Task: estimate the r2SCAN-D4/SMD//B3LYP-D4 result for the conversion of HF and GeH(OH)2(SiH3) to H2 and GeF(OH)2(SiH3) in an aqueous medium (purely implicit solvation in pure water, undissociated molecules at 1 M) (remark: checked against only a few measurements; the continuum hydrates HF too weakly).
Answer: ΔG of reaction (25 °C) -65.3 kJ mol⁻¹

Task: estimate the ωB97M-V//ωB97X-D3(BJ) result for the gas-phase dissociation ZrCl3(StBu) → ZrCl3 + StBu (remark: not checked against measurements).
Answer: 0 K bond dissociation energy 3.59 eV

Q: What does detailed balance with unit sticking on r2SCAN+rVV10//rev-vdW-DF2 give for adsorbed CH3CH2CH2CH3 on Co(0001) (remark: the same calculation in rev-vdW-DF2 missed its lab check on binding energies)?
A: The lg(k_des/s⁻¹) at T = 200 °C is 10.0, the lg(k_des/s⁻¹) at T = 300 °C is 10.9 and the lg(k_des/s⁻¹) at T = 400 °C is 11.5.

Q: What does harmonic transition-state theory on optB88-vdW//rev-vdW-DF2 give for the reaction CH2C(O)CHC(CH)O* → CH2C(O)CHC(C)O* + H* on Rh(211) (remark: the same calculation in rev-vdW-DF2 missed its lab check on barriers)?
A: The log10 k_fwd (s⁻¹) at 200 °C is 7.2, the log10 k_fwd (s⁻¹) at 300 °C is 8.3, the log10 k_fwd (s⁻¹) at 400 °C is 9.1 and the log10 kb (s⁻¹ per site, unit coverages) at 300 °C is 5.3.

Task: estimate the HSE06 on r2SCAN+rVV10 geometries result for monoclinic (P21/c) ZrO2 with Y on 12.5% of the cation sites and F on 6.25% of the anion sites (stress-free, one quasi-random Zr28Y4O60F4 cell) (remark: not checked against measurements).
Answer: calculated bandgap (counting any defect levels) 5.37 eV

Task: estimate the r2SCAN ΔSCF on r2SCAN+rVV10 geometries result for an N atom (bonded to 2 C and Hf; one of 2 alike) of intact adsorbed Hf(NMe2)4 on Ir(111), with a quarter layer of O in fcc hollows (2×2) (coverage 0.98 per nm²) (remark: its lab check passed, but had no case like this).
Answer: N 1s XPS peak position on a Fermi-referenced binding-energy scale calibrated with one measured line 397.39 eV

Q: What does r2SCAN give for an O atom (bonded to 1 In and 2 Zn; to 1 In and 3 Zn without the defect; 2.49 Å from the defect) at an O vacancy holding one H (charge +1; as H on metal; the missing O was bonded to 1 Ga and 3 Zn; nearest metals Ga at 1.7 Å, Zn at 1.9 Å, Zn at 2.5 Å, Zn at 2.6 Å and Zn at 3.2 Å) in a-In–Ga–Zn–O with cation ratio In:Ga:Zn = 1:1:4 (remark: such values missed their lab check; a learned potential made the glass; includes a lasting rearrangement of the glass)?
A: The electric quadrupole coupling constant C_Q of the O-17 nucleus is 4.84 MHz and the electric field gradient asymmetry parameter is 0.37.

Task: estimate the PBEsol ΔSCF on r2SCAN+rVV10 geometries result for a surface Si atom (bonded to H and 2 Si, and to S of the adsorbate; 1.4 Å below the adsorbate-free surface's top heavy atom) beside adsorbed atomic S on silicon (100) surface (2×1) whose dimers each carry one hydrogen atom and one OH group, with all the groups on the same side of the row (surface concentration Γ = 0.85 nm⁻²) (remark: its lab check passed, but had no case like this; a bond of the surface opens).
Answer: EB(Si 2p3/2) (adsorbate-free surface E_vac = 0, calibrated to one experimental line) 104.48 eV and Si 2p3/2 relative binding energy (substrate line set to zero) 0.77 eV

Q: What does B3LYP-D4/C-PCM give for the third transition state in the aqueous cleavage of the Al-N bond of Al(OH)2(H2O)-NHAl(OH)2(H2O) (a cluster model of AlN) by H2O2 (keeping its O-O bond) (3 further explicit waters, etchant at 1 mol/L, a path on which the metal first binds the new group; at this point: Al-N breaks and H transfer)?
A: The Al(central)–N(leaving) bond length is 3.042 angstrom and the magnitude of the imaginary wavenumber is 99 cm⁻¹.

Task: estimate the RPBE//rev-vdW-DF2 result for O2 adsorbed on Co/Si-terminated CoSi(100) (remark: the same calculation in rev-vdW-DF2 missed its lab check; some starts fell apart, so it may be short-lived).
Answer: binding energy to the surface (negative if bound) -1.68 eV and ΔEf [H2O(g)/H2(g) reference] 3.04 eV

Task: estimate the ωB97M(2) with measured sublimation enthalpies and rev-vdW-DF2's formation energy of the solid result for the reaction 2 RuCl4(g) + 7 SiH4(g) → Ru2Si3(s) + 4 SiCl2(g) + 14 H2(g) (remark: the same calculation in ωB97M-V missed its lab check).
Answer: reaction enthalpy at 298 K -8.93 eV

Task: estimate the ωB97M-V/SMD//B3LYP-D4 with no outer waters result for the aqueous conversion of [Ge(C3H2O4)(OH)3(H2O)]⁻ (distorted octahedral, singlet, ligand bound by 2 carboxyl O) to [Ge(C3H2O4)(OH)3]⁻ (trigonal bipyramidal, singlet, ligand bound by 2 carboxyl O) (balanced by liquid water; ligand, in any protonation state: malonate) (remark: not checked against measurements).
Answer: standard Gibbs energy change at 25 °C -14.3 kJ mol⁻¹

Task: estimate the PBEsol result for Re on Al's site in B2 RuAl in Pm-3m (remark: not checked against measurements).
Answer: defect relaxation volume 2.1 Å3, slope of the defect formation energy versus biaxial strain in the (001) plane (tensile positive) -31 meV/% and strain derivative of the defect formation energy under uniaxial tension along [100] -10 meV/%

Task: estimate the PBE0-D3(BJ)//ωB97X-D3(BJ) result for the protonolysis reaction SiH2Cl2(g) + HCl(g) → SiHCl3(g) + H2(g) (remark: the same calculation in ωB97M-V missed its lab check on activation energies).
Answer: 298 K activation enthalpy for the singlet channel measured from the separated-reactant asymptote 134.7 kJ mol⁻¹

Task: estimate the r2SCAN with semicore states result for an O atom (bonded to 2 In, 1 Ga and 1 Zn at 1.90 to 2.25 Å) in amorphous InGaZnO4 (cooled at 3 K/ps) (defect-free, quenched sample 7) (remark: such values missed their lab check; a learned potential made the glass).
Answer: electric quadrupole coupling constant C_Q of the O-17 nucleus 4.29 MHz

Q: What does transition-state theory on r2SCAN+rVV10 give for the reaction O-H* + HfCp2Cl2 → O-Hf(C5H5)2Cl* + HCl (HfCp2Cl2 = dichlorobis(cyclopentadienyl)hafnium) at a full inhibitor layer of acetic acid (bound by AcOH + OH* → C2H3O2* + H2O; 6.7 per nm²), less one molecule per cell, on amorphous HfO2 with 6.7×10¹⁴ OH/cm² (surface cell area 1.19 nm², p = 10 Pa) (remark: not checked against measurements; a lower path may exist; a surface atom is drawn up, over an unknown barrier; an unconfirmed saddle; one patch of a glass that a learned potential made; with estimated vibrations)?
A: The log10 of the first-order pre-exponential factor for reaction of the adsorbed species in s⁻¹ at 250 °C is 13.4 and the common logarithm of the forward reaction rate coefficient (per second, from the adsorbed state) at 250 °C is -5.0.